Compound, Case, Theory, Energy of mixing from SiP and SiAs as such sheets [meV/atom]
Si₃AsP₂, two-dimensional (2D) nanosheet, PBE, 4.874